Calculated properties

Calculations on a neutral Hf vacancy defect (Vac_Hf) (site 2 of 2) in Hf₃SnO₈ (Immm, no. 71) (24-atom cell) with DFT (r2SCAN) yield a mean outward shift of the defect site's first shell of neighbours of 0.208 Å and a largest shift of a host atom of 0.585 Å.

With DFT (r2SCAN), we obtain for BaSrFe₄P₃Br₃ (Amm2, no. 38) a computed band gap of 0.0 eV.

Calculations on HfRe₂ (P6₃/mmc, no. 194) with DFT (r2SCAN) (remark: doubtful: it includes the strain energy of another functional's geometry) yield an energy of formation of -0.4 eV per atom.

With DFT (LDA), we obtain for BaCaPd4As4 (I4/mmm) (remark: doubtful: it includes the strain energy of another functional's geometry) an energy of formation of -0.7 eV per atom.

Calculations on a (111) slab of L12 Fe₃Ge (10.5 Å film) with DFT (PBEsol) (remark: doubtful: it includes the strain energy of another functional's geometry) yield a surface energy of 1.9 J/m².

With r2SCAN+rVV10, we obtain for a neutral Zn vacancy in CdZnO2 (Pmn21) (32-atom cell) a net spin moment of the cell of 1.919 μB and a largest spin moment on one atom of 0.252 μB.

With PBE+D3(BJ), we obtain for Bi substituting for Se (site 5 of 8) in TaWMo2Se8 (P3m1) (1 in 24) a lattice constant a of 3.290 Å, a lattice constant c of 25.97 Å, a mean distance from the doped site to its 3 nearest neighbours of 3.025 Å and a change in volume per atom of 0.656 %.

With PET-OMat-S (machine-learned potential), we obtain for a neutral interstitial H atom (Hᵢ) in HfTaNbC₃ (P3m1, no. 156) (24-atom cell, from the pure elements) a defect formation energy of 1.4 eV.

Calculations on a 2D slab of ordered WS₁.₅Se₀.₅ (Pmc2₁, no. 26) (1 layer) with rev-vdW-DF2 (remark: doubtful) yield an electron affinity of 4.1 eV.

Calculations on Sb incorporated on the Cd sublattice (Sb_Cd) in a sheet of cadmium chloride (8.33% Sb) with DFT (PBEsol) yield an ionization potential of 4.4 eV.

With DFT (PBEsol), we obtain for the (11-20) surface of CuZn (R-3m) (5.2 Å film) a density of states within about 0.2 eV of the Fermi level of 0.333 states/eV per atom.

Calculations on GeSi₂N₄ (R3m, no. 160) with DFT (PBEsol) yield a computed band gap of 2.6 eV.

With PBE+D3(BJ), we obtain for a 2D slab of 1T-SnSSe (5 layers) a computed smallest direct gap of 0.638 eV.

Calculations on In₂GaAlSb₃As (Amm2, no. 38) with DFT (PBEsol) yield a mean distance from As to its 4 nearest neighbours of 2.572 Å.

Calculations on neutral antisite Y on the Nb sublattice (Y_Nb) in yttrium niobate (P2/c, no. 13) (24-atom cell) with DFT (PBE) yield a mean outward shift of the defect site's first shell of neighbours of 0.252 Å and a largest shift of a host atom of 0.336 Å.

Calculations on neutral antisite Mn on the Te sublattice (Mn_Te) in MnBi₂Se₂Te₂ (R3̄m, no. 166) (28-atom cell, from the pure elements) with PBE+D3(BJ) yield a defect formation energy of 2.1 eV.